When the (101) surface plane of InRh<sub>5</sub>Sc<sub>4</sub> (space group P4/mmm, no. 123) (12.6 Å slab) is calculated with DFT (PBEsol), the E<sub>surf</sub> is 2.25 J m-2.

We ran DFT (PBEsol) on B<sub>C</sub> in W<sub>4</sub>Ti<sub>2</sub>CN<sub>5</sub> (space group P3m1, no. 156) (sublattice concentration 1/4) and found that its energy of substitution is 1.11 eV.

When ordered Li<sub>0.5</sub>Na<sub>0.5</sub>PbCl<sub>3</sub> (space group R3, no. 146) is calculated with hybrid DFT (HSE06), the cell length a is 7.109 Å, the lattice constant c is 18.72 Å, the theoretical density is 3.995 g/cm^3, the mean nearest-neighbour distance is 2.687 Å and the average distance from Cl to its 4 nearest neighbors is 2.820 Å.

When the (001) surface of LaAgZn2 (space group Pnma) (10.2 Å film) is calculated with hybrid DFT (HSE06), the theoretical band gap is 0.00 eV.